Calculations on Sr6Al2Sn (Immm) with r2SCAN yield a total spin magnetic moment with spin-orbit coupling of 0.88 μB per formula unit.
Calculations on TaSe2 (P-1) with r2SCAN+rVV10 yield a total spin magnetic moment with spin-orbit coupling of 0.06 μB per formula unit.
Calculations on ScNi9Sn2 (P4/mmm) with r2SCAN yield a total spin magnetic moment with spin-orbit coupling of 1.05 μB per formula unit.
Calculations on Cs3PbPu2O9 (Cm) with r2SCAN yield a total spin magnetic moment with spin-orbit coupling of 0.91 μB per formula unit.